Simulation summary

YMg₂ in Fd3̄m, cubic; r2SCAN meta-GGA; 450 nm reflectance 51 %; 550 nm reflectance 50 %; 633 nm reflectance 45 %; 650 nm reflectance 49 %
ThRu₄B₄ in I4₁/acd, tetragonal; r2SCAN meta-GGA; 450 nm reflectance 50 %; 550 nm reflectance 55 %; 633 nm reflectance 57 %; 650 nm reflectance 58 %
Hf₂CuIn in P4/mmm, tetragonal; r2SCAN meta-GGA; 450 nm reflectance 43 %; 550 nm reflectance 49 %; 633 nm reflectance 55 %; 650 nm reflectance 57 %
Ba₂AuIn₅ in Cmcm, orthorhombic; r2SCAN meta-GGA; 450 nm reflectance 60 %; 550 nm reflectance 57 %; 633 nm reflectance 58 %; 650 nm reflectance 59 %
Pd3GaSn2 in Cmcm; r2SCAN meta-GGA; 450 nm reflectance 54 %; 550 nm reflectance 58 %; 633 nm reflectance 63 %; 650 nm reflectance 63 %
BaAuSi in P6̄m2, hexagonal; r2SCAN meta-GGA; 450 nm reflectance 47 %; 550 nm reflectance 63 %; 633 nm reflectance 57 %; 650 nm reflectance 56 %
LaZn₃Ge in Cmcm, orthorhombic; r2SCAN meta-GGA; 450 nm reflectance 53 %; 550 nm reflectance 52 %; 633 nm reflectance 53 %; 650 nm reflectance 53 %
MgNi₂Ga₂ in P4/mbm, tetragonal; r2SCAN meta-GGA; 450 nm reflectance 44 %; 550 nm reflectance 57 %; 633 nm reflectance 58 %; 650 nm reflectance 58 %